BeCuPt2 (space group No. 123) was studied in DFT-r2SCAN, where its degree of current spin polarization (negative when minority-spin dominated) equals 0.00 %, its minimum plasma energy ħω_p over all directions equals 6.87 eV, its maximum plasma frequency over all directions equals 6.90 eV, its ρλ product equals 9.3 10⁻¹⁶ Ω m², its resistivity–mean free path product along the most favorable axis equals 9.0 10⁻¹⁶ Ω m² and its ρ × λ (worst-case axis) equals 9.5 10⁻¹⁶ Ω m².